DFT results

At the WC level, MgCd7Ga (space group Fmm2, no. 42) (remark: doubtful: it includes the strain energy of another functional's geometry) shows an alloy formation enthalpy from the I4/mmm parent compounds MgCd8 and MgGa8 of 11.26 meV per atom.